Simulation summary

YScAlN3 (space group Imm2) / MACE-MPA-0+D3(BJ) (machine-learned potential) / volume: 11.4 Å³ per atom
TlGaGe2Te2 (space group R3m) / PBE+D3(BJ) / volume: 29.5 Å³ per atom